Computed values

C in place of one Si atom 5.1 Å below the Si-terminated C49-TiSi2(021) surface, axes a < c < b / RPBE on rescaled rev-vdW-DF2 geometries (remark: the same calculation in rev-vdW-DF2 missed its lab check on pure metals; the real surface would probably be partly covered by its own adatoms) / C-on-Si formation energy E$_{form}$ (chemical potentials: gas-phase CH$_{4}$ − 2 H$_{2}$ for C, elemental solid for Si): 4.47 eV
Cu in place of one Nb atom 3.3 Å below the Si-terminated NbSi2(10-12) surface / rev-vdW-DF2 (remark: this method missed its lab check on pure metals) / reaction energy ΔE for host + Cu(s) → Cu-substituted host + Nb(s): 2.74 eV / solute segregation energy (zero at the corresponding site 4.1 Å deep, negative where this site is more stable): -0.57 eV
Zn in place of one Si atom in the top plane of the Si-terminated hexagonal MoSi2(10-11) surface / BEEF-vdW on rescaled rev-vdW-DF2 geometries (remark: the same calculation in rev-vdW-DF2 missed its lab check on pure metals) / reaction energy ΔE for host + Zn(s) → Zn-substituted host + Si(s): 0.63 eV / solute segregation energy (zero at the corresponding site 4.5 Å deep, negative where this site is more stable): -0.36 eV
single Hf dopant replacing a host atom 4.4 Å under the W(110) surface / RPBE on rescaled rev-vdW-DF2 geometries (remark: the same calculation in rev-vdW-DF2 missed its lab check on pure metals) / reaction energy ΔE for host + Hf(s) → Hf-substituted host + W(s): -0.22 eV
B_Si defect in the topmost plane of the Si-terminated (111) surface of CoSi$_{2}$ / BEEF-vdW on rescaled rev-vdW-DF2 geometries (remark: the same calculation in rev-vdW-DF2 missed its lab check on pure metals; the thin clean slab is slightly more stable with its upper planes slid) / energy change on replacing one silicon atom with boron drawn from gaseous BH$_{3}$ less 3/2 H$_{2}$, the removed atom going to solid silicon: 0.32 eV
Ni in place of one Cu atom 2.5 Å below the Cu(110) surface / RPBE on rescaled rev-vdW-DF2 geometries (remark: the same calculation in rev-vdW-DF2 missed its lab check on pure metals) / Ni-for-Cu replacement energy (reference states: ferromagnetic solid for Ni, elemental solid for Cu): 0.04 eV / solute segregation energy (zero at the corresponding site 3.7 Å deep, negative where this site is more stable): 0.07 eV
Al-terminated Al$_{3}$Ti(110) slab with W substituted at one Al site 1.1 Å below the surface / r²SCAN+rVV10 on rescaled rev-vdW-DF2 geometries (remark: the same calculation in rev-vdW-DF2 missed its lab check on pure metals) / reaction energy ΔE for host + W(s) → W-substituted host + Al(s): 0.97 eV / solute segregation energy (zero at the corresponding site 4.0 Å deep, negative where this site is more stable): -0.19 eV
carbon substituted for one ruthenium atom 4.2 Å beneath the CsCl-type RuSi(110) surface terminated by both ruthenium and silicon, C relaxes off the site / BEEF-vdW on rescaled rev-vdW-DF2 geometries (remark: the same calculation in rev-vdW-DF2 missed its lab check on pure metals) / C-on-Ru formation energy E$_{form}$ (chemical potentials: gas-phase CH$_{4}$ − 2 H$_{2}$ for C, elemental solid for Ru): 5.28 eV
one Ta atom in Mo(110) (substitutional site, top surface layer) / RPBE on rescaled rev-vdW-DF2 geometries (remark: the same calculation in rev-vdW-DF2 missed its lab check on pure metals; run without spin, though it may be magnetic) / reaction energy ΔE for host + Ta(s) → Ta-substituted host + Mo(s): -0.50 eV / solute segregation energy (zero at the corresponding site 4.4 Å deep, negative where this site is more stable): 0.03 eV
W in place of one Ru atom 4.2 Å below the Ru(0001) surface / RPBE on rescaled rev-vdW-DF2 geometries (remark: the same calculation in rev-vdW-DF2 missed its lab check on pure metals) / reaction energy ΔE for host + W(s) → W-substituted host + Ru(s): -0.19 eV
one sulfur atom incorporated in delta-phase Ni$_{2}$Si at the nickel lattice site 3.8 Å below the (100) surface terminated by nickel, axes b < a < c, S relaxes off the site / rev-vdW-DF2 (remark: this method missed its lab check on pure metals; the clean slab may be magnetic) / substitution energy E$_{sub}$ with μ_S = E(H$_{2}$S) − E(H$_{2}$) in the gas phase and μ_Ni from FM bulk Ni: 1.66 eV
Sb in place of one Si atom 2.5 Å below the Ni/Si-terminated NiSi(111) surface, axes b < a < c / r²SCAN+rVV10 on rescaled rev-vdW-DF2 geometries (remark: the same calculation in rev-vdW-DF2 missed its lab check on pure metals) / energy change on replacing one silicon atom with antimony drawn from gaseous SbH$_{3}$ less 3/2 H$_{2}$, the removed atom going to solid silicon: 0.06 eV / solute segregation energy (zero at the corresponding site 4.9 Å deep, negative where this site is more stable): -0.10 eV